* Ga2Sr2GeO7 (P2_1), temperature: 300: Boltzmann equation in the hybrid HSE06 HSE06 lattice thermal conductivity κ_lat at 300 K, averaged over x, y and z 2.02 W/(m K), HSE06 Boltzmann-transport lattice thermal conductivity κl along the poorest-conducting direction at 300 K 1.77 W/(m K), ratio of κL along the most conductive direction to that along the least conductive at 300 K (Boltzmann transport, HSE06) 1.26, average phonon linewidth-to-frequency ratio at 300 K from the Boltzmann transport equation with HSE06 3.36 %, HSE06 BTE fraction of phonon thermal conductivity arising from intermode tunneling at 300 K 24.07 %